We ran HSE06 on Co on a lattice site in α-germanium (at the measured lattice, charge -1, spin 1, about C3v symmetry, nucleus: Ge with 4 Ge at 2.44 to 2.45 Å, 6.18 Å from the atom with the most spin, mean of 6 alike) (remark: sensitive to the k-mesh; the isotropic part lacks core polarization) and found that its smallest-magnitude principal value of the ⁷³Ge hyperfine tensor is -4.00 MHz, its ⁷³Ge A-tensor principal component (second largest in magnitude) is -4.03 MHz and its largest-magnitude principal value of the ⁷³Ge hyperfine tensor is -4.62 MHz. We ran HSE06 on substitutional Fe on the Ge site in rutile germanium oxide (charge 0, spin 1, about D2h symmetry, nucleus: Ge with 6 O at 1.87 to 1.91 Å, 2.86 Å from the atom with the most spin, mean of 2 alike) (remark: the isotropic part lacks core polarization) and found that its smallest-magnitude principal value of the ⁷³Ge hyperfine tensor is 1.01 MHz, its ⁷³Ge A-tensor principal component (second largest in magnitude) is 1.28 MHz and its largest-magnitude principal value of the ⁷³Ge hyperfine tensor is 1.40 MHz.